Formula & Space group & Method & Remark & Mean density of states in a window of roughly ±0.2 eV centred on E$_{F}$ [states/eV per atom] \\
\hline
ordered Hg$_{0.8}$Mg$_{0.2}$S & R-3m, #166 & optB86b-vdW & doubtful & 0.400 \\